## titanium disilicide (TiSi2) (No. 70), suspended (001)-oriented film, 1.07 nm in thickness,, a shortest and c longest, 5 atomic planes, 5.1 ordered O adatoms per nm² on the top side, I ∥ [1-10] at 300 K
RPBE on rescaled r²SCAN geometries results
remark: not checked against measurements
ballistic conductance per width G/W at -0.2 eV relative to the Fermi level: 5.41 G₀/nm
ballistic conductance per width G/W at -0.1 eV relative to the Fermi level: 5.55 G₀/nm
ballistic conductance per width G/W at +0.1 eV relative to the Fermi level: 5.75 G₀/nm
ballistic conductance per width G/W at +0.2 eV relative to the Fermi level: 6.27 G₀/nm

## nickel monoaluminide (NiAl) (No. 221), suspended (100)-oriented film, 1.29 nm in thickness,, conduction along [011] at 300 K, ordered array of 6.1 chlorine adatoms per nm² on the upper face of 9 atomic layers ending in aluminum on both sides
RPBE on rescaled r²SCAN geometries results
remark: not checked against measurements
width-normalized ballistic conductance: 15.5 G₀/nm
area-specific ballistic conductance G_bal/A: 0.916 ×10¹⁵ S/m²
ratio of ballistic conductance per cross-sectional area to that of the bulk: 0.919
electrical conductivity normalized to the bulk value for the same constant relaxation time: 0.797
ballistic conductance relative to the clean film along the same crystal direction: 0.951

## ruthenium aluminide (RuAl) (No. 221), suspended (100)-oriented film, 1.04 nm in thickness,, thickness 7 atomic layers, two Al-terminated surfaces, T = 300 K, I ∥ [010]
PBEsol on rescaled r²SCAN geometries results
remark: not checked against measurements
width-normalized ballistic conductance: 10.8 G₀/nm
area-specific ballistic conductance G_bal/A: 0.806 ×10¹⁵ S/m²
ratio of ballistic conductance per cross-sectional area to that of the bulk: 0.630
electrical conductivity normalized to the bulk value for the same constant relaxation time: 0.584

## molybdenum (Mo) (No. 229), suspended (110)-oriented film, 4.01 nm in thickness,, 18 monolayers, 300 K, transport along [1-1-1]
PBEsol on rescaled r²SCAN geometries results
remark: not checked against measurements
width-normalized ballistic conductance: 66.5 G₀/nm
area-specific ballistic conductance G_bal/A: 1.29 ×10¹⁵ S/m²
ratio of ballistic conductance per cross-sectional area to that of the bulk: 1.00
electrical conductivity normalized to the bulk value for the same constant relaxation time: 0.896

## tantalum metal (Ta) (No. 229), suspended (110)-oriented film, 0.7 nm in thickness,, 3 layers of atoms, upper face decorated with ordered oxygen adatoms (6.5 nm⁻²), J ∥ [001], T = 300 K
r2SCAN results
remark: not checked against measurements
ballistic conductance per width G/W at -0.2 eV relative to the Fermi level: 9.58 G₀/nm
ballistic conductance per width G/W at -0.1 eV relative to the Fermi level: 9.44 G₀/nm
ballistic conductance per width G/W at +0.1 eV relative to the Fermi level: 10.0 G₀/nm
ballistic conductance per width G/W at +0.2 eV relative to the Fermi level: 9.86 G₀/nm

## tungsten (W) (No. 229), suspended (110)-oriented film, 0.67 nm in thickness,, 3 monolayers, 300 K, transport along [1-1-1]
r2SCAN results
remark: not checked against measurements
width-normalized ballistic conductance: 11.7 G₀/nm
area-specific ballistic conductance G_bal/A: 1.34 ×10¹⁵ S/m²
ratio of ballistic conductance per cross-sectional area to that of the bulk: 1.61
electrical conductivity normalized to the bulk value for the same constant relaxation time: 1.22

## cobalt aluminide (CoAl) (No. 221), suspended (111)-oriented film, 0.41 nm in thickness,, thickness 5 atomic layers, two Al-terminated surfaces, T = 300 K, I ∥ [10-1]
RPBE on rescaled PBEsol geometries results
remark: not checked against measurements
width-normalized ballistic conductance: 4.85 G₀/nm
area-specific ballistic conductance G_bal/A: 0.907 ×10¹⁵ S/m²
ratio of ballistic conductance per cross-sectional area to that of the bulk: 2.17
electrical conductivity normalized to the bulk value for the same constant relaxation time: 1.20

## nickel disilicide (NiSi2) (No. 225), suspended (111)-oriented film, 4.04 nm in thickness,, 39 atomic layers thick, terminated on each side by Si 0.78 Å above the next Ni plane before relaxation, current in the [10-1] direction at 300 K
r2SCAN results
remark: not checked against measurements
ballistic conductance per width G/W at -0.2 eV relative to the Fermi level: 21.7 G₀/nm
ballistic conductance per width G/W at -0.1 eV relative to the Fermi level: 23.5 G₀/nm
ballistic conductance per width G/W at +0.1 eV relative to the Fermi level: 26.8 G₀/nm
ballistic conductance per width G/W at +0.2 eV relative to the Fermi level: 28.4 G₀/nm

## CoSi2 (Fm-3m), free-standing 1.13 nm thick (110) film, 6 atomic layers, with 5 F atoms/nm² adsorbed in an ordered layer on the top face, 300 K, current along [1-10]
PBEsol on rescaled r²SCAN geometries results
remark: not checked against measurements
ballistic conductance per width G/W at -0.2 eV relative to the Fermi level: 8.76 G₀/nm
ballistic conductance per width G/W at -0.1 eV relative to the Fermi level: 8.24 G₀/nm
ballistic conductance per width G/W at +0.1 eV relative to the Fermi level: 8.70 G₀/nm
ballistic conductance per width G/W at +0.2 eV relative to the Fermi level: 8.37 G₀/nm

## nickel monosilicide (NiSi) (No. 62), suspended (010)-oriented film, 1.17 nm in thickness,, 7 monolayers, 300 K, transport along [100]
r2SCAN results
remark: not checked against measurements
width-normalized ballistic conductance: 9.00 G₀/nm
area-specific ballistic conductance G_bal/A: 0.597 ×10¹⁵ S/m²
ratio of ballistic conductance per cross-sectional area to that of the bulk: 0.923
electrical conductivity normalized to the bulk value for the same constant relaxation time: 0.659

## cobalt monosilicide (CoSi) (No. 198), suspended (100)-oriented film, 0.66 nm in thickness,, 12 atomic layers, Co/Si termination on both surfaces, each cut 0.87 Å above the next Co/Si layer, ordered H adlayer on the top surface at 5.2 atoms/nm², T = 300 K, transport along the higher-conductance in-plane <100> direction
PBEsol on rescaled r²SCAN geometries results
remark: not checked against measurements
width-normalized ballistic conductance: 3.47 G₀/nm
area-specific ballistic conductance G_bal/A: 0.408 ×10¹⁵ S/m²
ratio of ballistic conductance per cross-sectional area to that of the bulk: 5.40
electrical conductivity normalized to the bulk value for the same constant relaxation time: 4.50
majority-spin ballistic conductance fraction G_maj/(G_maj + G_min): 48 %

## metallic rhodium (Rh) (No. 225), suspended (111)-oriented film, 1.1 nm in thickness,, 5 layers of atoms, upper face decorated with ordered fluorine adatoms (8 nm⁻²), J ∥ [10-1], T = 300 K
RPBE on rescaled r²SCAN geometries results
remark: not checked against measurements
ballistic conductance per width G/W at -0.2 eV relative to the Fermi level: 23.3 G₀/nm
ballistic conductance per width G/W at -0.1 eV relative to the Fermi level: 22.8 G₀/nm
ballistic conductance per width G/W at +0.1 eV relative to the Fermi level: 20.6 G₀/nm
ballistic conductance per width G/W at +0.2 eV relative to the Fermi level: 20.7 G₀/nm

## iridium (Ir) (No. 225), suspended (111)-oriented film, 0.67 nm in thickness,, 3 monolayers, 300 K, transport along [1-21]
PBEsol on rescaled r²SCAN geometries results
remark: not checked against measurements
ballistic conductance per width G/W at -0.2 eV relative to the Fermi level: 18.0 G₀/nm
ballistic conductance per width G/W at -0.1 eV relative to the Fermi level: 17.8 G₀/nm
ballistic conductance per width G/W at +0.1 eV relative to the Fermi level: 17.4 G₀/nm
ballistic conductance per width G/W at +0.2 eV relative to the Fermi level: 16.9 G₀/nm

## Co (P63/mmc), free-standing 0.4 nm thick (0001) film, 2 atomic layers, 300 K, current along [1-100]
RPBE on rescaled PBEsol geometries results
remark: not checked against measurements
width-normalized ballistic conductance: 6.23 G₀/nm
area-specific ballistic conductance G_bal/A: 1.19 ×10¹⁵ S/m²
ratio of ballistic conductance per cross-sectional area to that of the bulk: 1.15
electrical conductivity normalized to the bulk value for the same constant relaxation time: 1.25
majority-spin ballistic conductance fraction G_maj/(G_maj + G_min): 45 %

## Ru2Si (No. 62), suspended (100)-oriented film, 0.44 nm in thickness,, 10 atomic layers thick, terminated on each side by Ru 0.18 Å above the next Si plane before relaxation, current in the [001] direction at 300 K
PBEsol on rescaled r²SCAN geometries results
remark: not checked against measurements; functionals differ widely on its moments
ballistic conductance per width G/W at -0.2 eV relative to the Fermi level: 3.01 G₀/nm
ballistic conductance per width G/W at -0.1 eV relative to the Fermi level: 3.04 G₀/nm
ballistic conductance per width G/W at +0.1 eV relative to the Fermi level: 2.20 G₀/nm
ballistic conductance per width G/W at +0.2 eV relative to the Fermi level: 2.32 G₀/nm

## rhodium aluminide (RhAl) (No. 221), suspended (110)-oriented film, 1.05 nm in thickness,, 5 monolayers, 300 K, transport along [1-10]
PBEsol + non-self-consistent spin-orbit coupling on rescaled r²SCAN geometries results
remark: not checked against measurements
ballistic conductance per width G/W at -0.2 eV relative to the Fermi level: 5.81 G₀/nm
ballistic conductance per width G/W at -0.1 eV relative to the Fermi level: 5.26 G₀/nm
ballistic conductance per width G/W at +0.1 eV relative to the Fermi level: 4.75 G₀/nm
ballistic conductance per width G/W at +0.2 eV relative to the Fermi level: 5.48 G₀/nm